Calculated properties

oxygen vacancy with incorporated nitrogen near the interface between amorphous Al₂O₃ and the amorphous InGaZn₄O₇ beneath it, distance from interface 1 into the amorphous Al₂O₃: 1.9 Å
functional: r²SCAN
remark: one site in one model; a metastable level in HSE06; includes a wider rearrangement of the stack; the same calculation in HSE06 missed its lab check
defect level (+4/+3) above EV of a-InGaZn₄O₇: 0.98 eV

O-vacancy defect near the interface of an amorphous HfO₂ film on amorphous InGaZn₄O₇, distance from interface 1 into the amorphous HfO₂: 0.2 Å
functional: HSE
remark: one site in one model; one charge is only metastable; the defect moves or rebonds away from this site; a lower structure may be missing; this method missed its lab check
defect level (+2/0) above EV of a-InGaZn₄O₇: 4.56 eV